We ran MACE-MPA-0 (machine-learned potential) on Ag10P2S8ICl3 in Cm and found that its maximum phonon frequency at Γ (simulation cell) is 474.6 1/cm and its excess enthalpy over a mechanical mixture of Amm2 Ag₅PS₄Cl₂ and Amm2 Ag₅PS₄I₂ is 1.11 meV per atom.
When a free-standing 2D crystal of TiCrI₆ in R3, no. 146 (1 layer) is calculated with PBE+D3(BJ), the ionization potential (IP) is 4.7 eV.